First-principles data

[r²SCAN+rVV10] AgMnP2S6 (C2) (remark: elastically unstable): C44 = -2.9 GPa, C55 = 6.2 GPa, C66 = -1.9 GPa, C15 = 0.9 GPa, C25 = -2.1 GPa, C35 = -0.4 GPa